First-principles data

* Al2 B1 Ga1 N4 [I4̄2m, tetragonal]: GGA-PBEsol B0 231 GPa